First-principles data

crystal; symmetry; functional; result
NiAg; Cmmm; MACE-MPA-0 (machine-learned potential); formation energy from the elements 0.33 eV atom⁻¹
CoCu; I41/amd; EAM (force field); "Voigt–Reuss–Hill shear modulus 61.66 GPa; isotropic Young's modulus in the Voigt–Reuss–Hill (VRH) scheme 161.9 GPa; elastic tensor component C11 185.8 GPa; elastic tensor component C12 121.0 GPa; elastic tensor component C13 124.8 GPa; elastic tensor component C33 188.5 GPa"